Computed values

Nb4NiInC2(11-20) slab (space group P-6m2), thickness t = 4.7 Å / SG4 / E_vac − EF 3.84 eV
Sn2Te5(100) slab (space group C2/m), thickness t = 5.8 Å / HSE06 / surface formation energy 0.06 J/m2
AlN (space group F-43m), Na substituting for Al, 1 in 27 / PBEsol / net spin magnetisation per cell 2 Bohr magnetons / maximum local spin moment 0.302 Bohr magnetons
Ca2MgAsSb (space group Cmc2_1) / HSE06 / volume 28.0 Å^3/atom